Relaxed structures from a DFT study of SiH3(NMe2) adsorbed on bare Si(111), with adatoms and rest atoms (2×2)

They can include metastable forms and reference structures, such as a clean host or a free molecule. Learned potentials proposed many of the starting structures, and made any amorphous part.

A slab (C2H21NSi76), relaxed in r2SCAN+rVV10 with the first 36 atoms held:
100
Lattice="13.3149 0 0 -6.6574 11.531 0 0 0 31" pbc="T T F"
H 2.221 0.004 5
H 8.894 0.004 5.002
H 5.543 1.939 5.002
H 12.199 1.91 5.002
H 2.236 3.848 5.002
H 8.879 3.847 5
H -1.115 5.782 5.002
H 5.541 5.754 5.002
H -4.421 7.691 5.002
H 2.221 7.691 5
H -1.116 9.598 5.002
H 5.543 9.626 5.002
Si 2.219 0 6.497
Si 8.877 0 6.497
Si -1.11 1.922 6.497
Si 5.548 1.922 6.497
Si 2.219 3.844 6.497
Si 8.877 3.844 6.497
Si -1.11 5.766 6.497
Si 5.548 5.766 6.497
Si -4.438 7.687 6.497
Si 2.219 7.687 6.497
Si -1.11 9.609 6.497
Si 5.548 9.609 6.497
Si 0 0 7.282
Si 6.657 0 7.282
Si 3.329 1.922 7.282
Si 9.986 1.922 7.282
Si 0 3.844 7.282
Si 6.657 3.844 7.282
Si -3.329 5.766 7.282
Si 3.329 5.766 7.282
Si 0 7.687 7.282
Si 6.657 7.687 7.282
Si -3.329 9.609 7.282
Si 3.329 9.609 7.282
Si 3.297 1.858 9.63
Si 9.954 1.988 9.63
Si 6.73 3.849 9.63
Si 9.953 5.71 9.613
Si 3.289 5.827 9.63
Si 0.067 7.689 9.613
Si 3.289 9.55 9.63
Si -3.361 9.668 9.613
Si -6.585 11.528 9.63
Si 6.658 0.001 9.671
Si 0 3.846 9.671
Si 6.658 7.689 9.671
Si -2.218 7.689 10.042
Si 11.096 0.001 10.069
Si 4.438 3.845 10.069
Si 1.103 1.935 10.517
Si 7.761 1.912 10.519
Si -2.204 3.852 10.521
Si 1.097 5.757 10.521
Si 7.765 5.783 10.521
Si 4.452 7.689 10.519
Si 1.097 9.62 10.521
Si 7.765 9.594 10.52
Si -2.203 11.526 10.521
Si 11.098 0.004 12.341
Si 4.442 3.848 12.341
Si -2.217 7.691 12.268
Si 1.181 1.805 12.925
Si 7.838 2.044 12.928
Si 10.959 3.863 12.926
Si 7.852 5.659 12.926
Si 1.164 5.894 12.927
Si 4.298 7.69 12.928
Si 1.164 9.485 12.927
Si -5.465 9.719 12.925
Si -2.354 11.516 12.926
Si 12.149 1.839 13.451
Si 5.491 2.009 13.452
Si 2.324 3.853 13.451
Si 5.504 5.676 13.452
Si -1.19 5.906 13.472
Si -4.274 7.689 13.472
Si -1.19 9.47 13.475
Si 5.503 9.703 13.452
Si 2.323 11.526 13.452
Si 2.22 0 14.023
Si 8.879 3.849 14.029
Si 2.215 7.689 14.03
Si 11.097 0.002 14.735
Si 4.439 3.845 14.735
Si -2.22 7.687 14.757
N -2.236 7.667 16.723
H -2.45 5.561 16.762
H 9.34 6.452 16.782
H -0.327 6.758 16.799
H -0.299 8.525 16.839
H -4.47 9.095 16.767
H -2.308 10.316 16.805
C -2.956 6.438 17.168
C -0.824 7.642 17.203
Si -3.096 9.171 17.287
H -2.967 6.389 18.259
H -0.803 7.614 18.294
H -3.067 9.075 18.768

A slab (C2H21NSi76), relaxed in r2SCAN+rVV10 with the first 36 atoms held:
100
Lattice="13.3149 0 0 -6.6574 11.531 0 0 0 31" pbc="T T F"
H 2.221 0.004 5
H 8.894 0.004 5.002
H 5.543 1.939 5.002
H 12.199 1.91 5.002
H 2.236 3.848 5.002
H 8.879 3.847 5
H -1.115 5.782 5.002
H 5.541 5.754 5.002
H -4.421 7.691 5.002
H 2.221 7.691 5
H -1.116 9.598 5.002
H 5.543 9.626 5.002
Si 2.219 0 6.497
Si 8.877 0 6.497
Si -1.11 1.922 6.497
Si 5.548 1.922 6.497
Si 2.219 3.844 6.497
Si 8.877 3.844 6.497
Si -1.11 5.766 6.497
Si 5.548 5.766 6.497
Si -4.438 7.687 6.497
Si 2.219 7.687 6.497
Si -1.11 9.609 6.497
Si 5.548 9.609 6.497
Si 0 0 7.282
Si 6.657 0 7.282
Si 3.329 1.922 7.282
Si 9.986 1.922 7.282
Si 0 3.844 7.282
Si 6.657 3.844 7.282
Si -3.329 5.766 7.282
Si 3.329 5.766 7.282
Si 0 7.687 7.282
Si 6.657 7.687 7.282
Si -3.329 9.609 7.282
Si 3.329 9.609 7.282
Si 0.066 0.002 9.613
Si 3.289 1.863 9.63
Si 9.954 1.981 9.613
Si 6.73 3.841 9.63
Si 9.954 5.702 9.63
Si 3.297 5.832 9.63
Si 0.072 7.693 9.63
Si 3.296 9.553 9.613
Si -3.368 9.671 9.63
Si 6.658 0.001 9.671
Si 0.001 3.845 9.671
Si 6.658 7.689 9.671
Si 11.096 0.002 10.042
Si 4.438 3.844 10.069
Si -2.219 7.688 10.069
Si 4.452 0.001 10.519
Si 1.097 1.933 10.521
Si 7.765 1.907 10.521
Si -2.203 3.839 10.521
Si 1.103 5.755 10.519
Si 7.76 5.779 10.518
Si 4.454 7.695 10.521
Si 1.108 9.627 10.521
Si 7.754 9.601 10.521
Si 11.098 0.003 12.268
Si 4.441 3.848 12.341
Si -2.215 7.692 12.341
Si 4.298 0.003 12.928
Si 1.165 1.797 12.927
Si 7.851 2.031 12.926
Si 10.962 3.829 12.926
Si 7.839 5.649 12.925
Si 1.181 5.888 12.928
Si 4.302 7.707 12.926
Si 1.195 9.502 12.927
Si -5.493 9.737 12.927
Si 9.041 0.001 13.473
Si 12.126 1.783 13.474
Si 5.503 2.016 13.452
Si 2.324 3.838 13.452
Si 5.492 5.683 13.452
Si -1.166 5.853 13.452
Si -4.333 7.696 13.452
Si -1.153 9.52 13.452
Si 5.468 9.75 13.471
Si 2.215 0.002 14.03
Si 8.878 3.843 14.023
Si 2.222 7.692 14.029
Si 4.439 3.845 14.735
Si -2.218 7.689 14.735
Si 11.097 0 14.758
N 4.434 11.514 16.724
H -0.292 0.857 16.827
H 8.846 1.393 16.783
H 10.998 2.632 16.794
H 4.239 9.408 16.77
H 2.706 10.286 16.795
H 6.352 10.622 16.788
C 3.727 10.281 17.176
C 5.85 11.501 17.194
Si 10.225 1.482 17.29
H 3.722 10.235 18.267
H 5.878 11.474 18.285
H 10.268 1.393 18.771

A slab (C2H21NSi76), relaxed in r2SCAN+rVV10 with the first 36 atoms held:
100
Lattice="13.3149 0 0 -6.6574 11.531 0 0 0 31" pbc="T T F"
H 2.221 0.004 5
H 8.894 0.004 5.002
H 5.543 1.939 5.002
H 12.199 1.91 5.002
H 2.236 3.848 5.002
H 8.879 3.847 5
H -1.115 5.782 5.002
H 5.541 5.754 5.002
H -4.421 7.691 5.002
H 2.221 7.691 5
H -1.116 9.598 5.002
H 5.543 9.626 5.002
Si 2.219 0 6.497
Si 8.877 0 6.497
Si -1.11 1.922 6.497
Si 5.548 1.922 6.497
Si 2.219 3.844 6.497
Si 8.877 3.844 6.497
Si -1.11 5.766 6.497
Si 5.548 5.766 6.497
Si -4.438 7.687 6.497
Si 2.219 7.687 6.497
Si -1.11 9.609 6.497
Si 5.548 9.609 6.497
Si 0 0 7.282
Si 6.657 0 7.282
Si 3.329 1.922 7.282
Si 9.986 1.922 7.282
Si 0 3.844 7.282
Si 6.657 3.844 7.282
Si -3.329 5.766 7.282
Si 3.329 5.766 7.282
Si 0 7.687 7.282
Si 6.657 7.687 7.282
Si -3.329 9.609 7.282
Si 3.329 9.609 7.282
Si 3.297 1.859 9.63
Si 9.955 1.988 9.631
Si 6.731 3.85 9.631
Si 9.953 5.709 9.613
Si 3.29 5.828 9.63
Si 0.067 7.689 9.613
Si 3.291 9.55 9.63
Si -3.361 9.668 9.613
Si -6.585 11.529 9.63
Si 6.659 0.003 9.671
Si 0.001 3.845 9.671
Si 6.658 7.689 9.671
Si -2.219 7.688 10.037
Si 11.096 0.001 10.069
Si 4.439 3.845 10.069
Si 1.104 1.935 10.52
Si 7.762 1.913 10.521
Si -2.203 3.852 10.522
Si 1.098 5.757 10.519
Si 7.766 5.784 10.523
Si 4.452 7.689 10.521
Si 1.098 9.621 10.519
Si 7.766 9.595 10.52
Si -2.204 11.527 10.519
Si 11.099 0.007 12.342
Si 4.443 3.849 12.342
Si -2.218 7.69 12.262
Si 1.184 1.802 12.93
Si 7.84 2.049 12.931
Si 10.963 3.866 12.929
Si 7.854 5.662 12.929
Si 1.165 5.894 12.925
Si 4.297 7.692 12.93
Si 1.166 9.487 12.923
Si -5.464 9.721 12.925
Si -2.353 11.518 12.924
Si 12.151 1.841 13.453
Si 5.493 2.01 13.453
Si 2.325 3.853 13.452
Si 5.505 5.678 13.453
Si -1.187 5.913 13.467
Si -4.271 7.694 13.467
Si -1.189 9.471 13.455
Si 5.503 9.705 13.452
Si 2.324 11.528 13.453
Si 8.883 3.854 14.034
Si 2.212 7.69 14.03
Si -4.433 11.526 14.03
Si 11.098 0.003 14.736
Si 4.44 3.847 14.736
Si -2.213 7.695 14.759
H 0.083 9.242 16.634
H -2.093 10.456 16.625
N -2.154 7.793 16.739
H -0.399 6.608 16.855
H -4.083 8.662 16.87
H -1.921 5.702 16.955
H 9.261 6.889 16.955
Si -1.29 9.342 17.162
C -1.408 6.613 17.266
C -3.547 7.802 17.272
H -1.367 6.66 18.357
H -3.524 7.853 18.363
H -1.293 9.346 18.648

A slab (C2H21NSi76), relaxed in r2SCAN+rVV10 with the first 36 atoms held:
100
Lattice="13.3149 0 0 -6.6574 11.531 0 0 0 31" pbc="T T F"
H 2.221 0.004 5
H 8.894 0.004 5.002
H 5.543 1.939 5.002
H 12.199 1.91 5.002
H 2.236 3.848 5.002
H 8.879 3.847 5
H -1.115 5.782 5.002
H 5.541 5.754 5.002
H -4.421 7.691 5.002
H 2.221 7.691 5
H -1.116 9.598 5.002
H 5.543 9.626 5.002
Si 2.219 0 6.497
Si 8.877 0 6.497
Si -1.11 1.922 6.497
Si 5.548 1.922 6.497
Si 2.219 3.844 6.497
Si 8.877 3.844 6.497
Si -1.11 5.766 6.497
Si 5.548 5.766 6.497
Si -4.438 7.687 6.497
Si 2.219 7.687 6.497
Si -1.11 9.609 6.497
Si 5.548 9.609 6.497
Si 0 0 7.282
Si 6.657 0 7.282
Si 3.329 1.922 7.282
Si 9.986 1.922 7.282
Si 0 3.844 7.282
Si 6.657 3.844 7.282
Si -3.329 5.766 7.282
Si 3.329 5.766 7.282
Si 0 7.687 7.282
Si 6.657 7.687 7.282
Si -3.329 9.609 7.282
Si 3.329 9.609 7.282
Si 0.071 0.002 9.626
Si 3.294 1.863 9.626
Si 9.952 1.984 9.626
Si 6.728 3.846 9.626
Si 9.95 5.706 9.626
Si 3.296 5.829 9.626
Si 0.072 7.689 9.625
Si 3.295 9.549 9.626
Si -3.364 9.672 9.626
Si 6.658 0.003 9.665
Si 0.001 3.845 9.665
Si 6.657 7.689 9.668
Si 11.096 0.001 10.066
Si 4.439 3.845 10.066
Si -2.218 7.688 10.061
Si 4.455 0.002 10.515
Si 1.102 1.937 10.516
Si 7.76 1.911 10.516
Si -2.203 3.845 10.515
Si 1.103 5.753 10.513
Si 7.759 5.781 10.518
Si 4.454 7.689 10.523
Si 1.103 9.626 10.513
Si 7.759 9.598 10.518
Si 11.106 -0.001 12.334
Si 4.449 3.859 12.334
Si -2.213 7.695 12.328
Si 4.298 0.006 12.917
Si 1.185 1.805 12.919
Si 7.841 2.046 12.92
Si 10.956 3.848 12.918
Si 7.838 5.648 12.922
Si 1.183 5.891 12.915
Si 4.297 7.692 12.928
Si 1.184 9.491 12.914
Si -5.478 9.734 12.923
Si 8.99 0.002 13.445
Si 12.155 1.833 13.444
Si 5.496 2.02 13.443
Si 2.333 3.849 13.445
Si -1.16 5.862 13.442
Si -4.325 7.691 13.437
Si -1.159 9.523 13.443
Si 5.498 5.684 13.463
Si 5.496 9.7 13.463
Si 2.222 0.004 14.027
Si 8.879 3.846 14.027
Si 2.212 7.691 14.025
Si 11.098 0.004 14.73
Si 4.441 3.848 14.73
Si -2.212 7.691 14.725
H 8.104 6.464 16.107
H 8.098 8.928 16.109
H 6.661 5.596 16.633
N 6.471 7.692 16.611
H 6.65 9.788 16.634
H 4.184 6.459 16.757
C 7.266 6.488 16.812
H 4.18 8.915 16.764
C 7.259 8.9 16.813
Si 4.86 7.687 17.241
H 7.686 6.424 17.827
H 7.678 8.966 17.829
H 4.808 7.683 18.736

A slab (C2H21NSi76), relaxed in r2SCAN+rVV10 with the first 36 atoms held:
100
Lattice="13.3149 0 0 -6.6574 11.531 0 0 0 31" pbc="T T F"
H 2.221 0.004 5
H 8.894 0.004 5.002
H 5.543 1.939 5.002
H 12.199 1.91 5.002
H 2.236 3.848 5.002
H 8.879 3.847 5
H -1.115 5.782 5.002
H 5.541 5.754 5.002
H -4.421 7.691 5.002
H 2.221 7.691 5
H -1.116 9.598 5.002
H 5.543 9.626 5.002
Si 2.219 0 6.497
Si 8.877 0 6.497
Si -1.11 1.922 6.497
Si 5.548 1.922 6.497
Si 2.219 3.844 6.497
Si 8.877 3.844 6.497
Si -1.11 5.766 6.497
Si 5.548 5.766 6.497
Si -4.438 7.687 6.497
Si 2.219 7.687 6.497
Si -1.11 9.609 6.497
Si 5.548 9.609 6.497
Si 0 0 7.282
Si 6.657 0 7.282
Si 3.329 1.922 7.282
Si 9.986 1.922 7.282
Si 0 3.844 7.282
Si 6.657 3.844 7.282
Si -3.329 5.766 7.282
Si 3.329 5.766 7.282
Si 0 7.687 7.282
Si 6.657 7.687 7.282
Si -3.329 9.609 7.282
Si 3.329 9.609 7.282
Si 0.053 0.022 9.604
Si 6.685 0.002 9.649
Si 3.284 1.885 9.605
Si 9.946 1.984 9.621
Si 6.74 3.865 9.641
Si 9.971 5.738 9.646
Si 3.296 5.832 9.621
Si 0.033 7.687 9.645
Si 6.642 7.664 9.649
Si 3.268 9.548 9.641
Si -3.327 9.607 9.626
Si 0.005 3.836 9.677
Si 11.083 -0.001 10.061
Si 4.445 3.854 10.061
Si -2.203 7.662 10.326
Si 4.457 0.015 10.367
Si 7.744 9.601 10.363
Si 1.113 1.917 10.545
Si 7.758 1.918 10.521
Si -2.211 3.835 10.495
Si 1.113 5.754 10.494
Si 4.446 7.693 10.521
Si 7.779 5.799 10.562
Si 1.073 9.616 10.563
Si 4.461 3.864 12.332
Si 4.41 11.523 12.333
Si -2.208 7.671 12.634
Si 4.42 0.051 12.696
Si 7.731 9.651 12.69
Si 7.858 2.067 12.932
Si 10.989 3.813 12.879
Si 1.19 5.842 12.877
Si 4.266 7.682 12.932
Si 1.182 1.796 12.99
Si 7.835 5.692 12.999
Si 1.135 9.513 13.002
Si 5.515 2.043 13.422
Si 5.459 9.698 13.421
Si 8.981 0.008 13.46
Si 12.144 1.801 13.468
Si 2.354 3.835 13.467
Si -1.096 5.743 13.534
Si 5.486 5.68 13.46
Si -4.397 7.808 13.541
Si -1.24 9.633 13.557
Si -4.335 11.349 13.693
Si 8.918 3.859 14.03
Si 2.184 7.658 14.029
Si 4.443 3.836 14.733
Si 4.442 11.523 14.733
Si -3.222 9.389 15.026
Si -1.166 5.885 15.874
H -0.45 4.712 16.449
H -2.564 5.87 16.379
H -0.502 7.122 16.364
N -3.087 9.085 16.694
H 8.48 7.93 16.782
H -1.273 10.119 16.89
C -4.116 8.399 17.455
C -2.042 9.667 17.518
H -3.665 7.614 18.072
H -1.571 8.89 18.13
H -4.654 9.09 18.114
H -2.444 10.437 18.187
